When Ba1 Cu1 Zn2 (R3m) is calculated with PBEsol, the lowest zone-center optical phonon frequency (negative if imaginary) is 52.70 cm^-1, the phonon-limited basal-plane resistivity at 300 K is 24.02 micro-ohm cm, the 300 K lattice-scattering resistivity along c is 73.15 micro-ohm cm, the electron-phonon coupling strength λ is 0.694 and the electron mean free path λ (300 K) is 4.552 nm. When Zr3S2Se4 (P3m1) is calculated with r²SCAN+D3(BJ), the atomic volume is 25 Å3/atom. We ran MACE-MPA-0 (machine-learned potential) on ScZn2SbO6 (R3) and found that its elastic constant C<sub>44</sub> is 67.29 GPa, its Poisson's ratio (Voigt–Reuss–Hill average) is 0.302, its polycrystalline longitudinal sound velocity is 6.699 km/s, its S-wave velocity of the polycrystalline material is 3.566 km/s and its Θ<sub>D</sub> (elastic) is 525.5 K. We ran vdW-DF2 on C1 Mo2 N1 Ru2 (Pm) and found that its density of electronic states g(E) within roughly 0.2 eV on either side of the Fermi level is 0.630 states/eV per atom. When F6 K1 Li1 Zr1 (P312) is calculated with HSE06, the ΔE<sub>f</sub> is -3.6 eV/atom. When Ag4 O3 S3 (P1) (ε<sub>biax</sub> = -2% in the (100) plane) is calculated with r²SCAN, the elastic strain energy is 3.154 meV per atom and the ⟨σ<sub>∥</sub>⟩ (tension positive) is -1.451 GPa. When Ag1 Mg2 Ni1 (Fm-3m) is calculated with EAM (force field), the lowest zone-center optical phonon frequency (negative if imaginary) is 117.6 cm^-1. When C1 Mg1 N2 (P6<sub>3</sub>/mmc) (shear strain of +2.25% between the [1-100] and [11-20] directions) is calculated with HSE06+BSE, the electron–hole binding energy of the lowest direct excitonic state is 1.162 eV and the 589 nm refractive index with excitonic contributions included is 1.897. We ran mBJ on As1 Ga1 S4 (I-4) and found that its electron effective mass is 1.04 m₀. When Al1 As1 Ga1 N1 (P3m1) is calculated with SevenNet-l3i5 (machine-learned potential) (remark: without LO-TO splitting), the ω<sub>max</sub>(Γ) is 610 cm^-1. When NiAg4Cu2 (I4/mmm) is calculated with HSE06, the atomic volume is 16 Å3/atom. We ran SCAN on Sr4CdSnP2As2 (Pm) and found that its calculated smallest direct gap is 0.813 eV.